Task: estimate the BEEF-vdW on rev-vdW-DF2 geometries result for an ordered monolayer of the thiol C18H38S (R-SH → RS* + ½ H2, R = octadecyl) on (110) face of bare copper (5.58 molecules per nm², 1 per cell) (remark: not checked against measurements; without the metal adatoms that real thiolates bind; a thicker slab binds a little more weakly).
Answer: ΔE_rxn per molecule (vs uncoated surface + gas, negative if favourable) -1.94 eV